Relaxed structures from a DFT study of the gas-phase oxidative addition Pt(CH3)2(cod) + HF → PtH(CH3)2(cod)F; cod: 1,5-cyclooctadiene

They can include metastable forms and fragments. Learned potentials proposed many of the starting structures.

A free molecule (10 C, 1 F, 19 H and 1 Pt atoms, singlet), relaxed in ωB97X-D3(BJ):
31
pbc="F F F"
Pt -0.486 0.253 -0.898
C -2.403 0.51 -1.538
H -2.568 -0.269 -2.294
H -3.097 0.348 -0.698
H -2.587 1.504 -1.969
C 0.088 0.728 -2.793
H -0.56 1.479 -3.264
H 0.031 -0.218 -3.351
H 1.123 1.105 -2.794
C 1.648 0.609 0.147
H 2.046 1.392 -0.505
C 1.618 -0.667 -0.345
H 1.997 -0.829 -1.359
C 1.297 -1.927 0.424
H 0.962 -2.662 -0.318
H 2.224 -2.314 0.885
C 0.203 -1.789 1.501
H 0.629 -1.432 2.45
H -0.192 -2.795 1.708
C -0.971 -0.902 1.127
H -1.87 -1.412 0.77
C -1.06 0.437 1.397
H -2.042 0.91 1.299
C 0.01 1.297 2.033
H -0.214 2.343 1.775
H -0.074 1.227 3.132
C 1.458 0.976 1.61
H 1.866 0.166 2.23
H 2.08 1.858 1.825
F -0.699 -1.706 -1.541
H -0.456 1.781 -0.646

The reactants' complex (10 C, 1 F, 19 H and 1 Pt atoms, singlet), relaxed in ωB97X-D3(BJ):
31
pbc="F F F"
Pt -0.374 0.429 -0.75
C -2.299 0.724 -1.41
H -3.049 0.214 -0.781
H -2.464 0.422 -2.456
H -2.498 1.81 -1.356
C 0.222 0.944 -2.648
H -0.311 1.844 -2.993
H -0.013 0.137 -3.363
H 1.307 1.141 -2.707
C 1.571 -0.582 -0.349
H 1.989 -0.733 -1.35
C 1.65 0.691 0.188
H 2.103 1.468 -0.438
C 1.507 1.02 1.666
H 1.872 0.176 2.267
H 2.172 1.865 1.902
C 0.07 1.399 2.072
H -0.104 2.457 1.822
H -0.049 1.319 3.167
C -1.009 0.595 1.377
H -1.986 1.087 1.315
C -0.963 -0.755 1.079
H -1.902 -1.229 0.774
C 0.157 -1.702 1.48
H -0.281 -2.693 1.668
H 0.586 -1.375 2.438
C 1.255 -1.853 0.408
H 2.179 -2.251 0.866
H 0.928 -2.599 -0.331
F -1.197 -2.447 -1.872
H -1.068 -1.527 -1.683
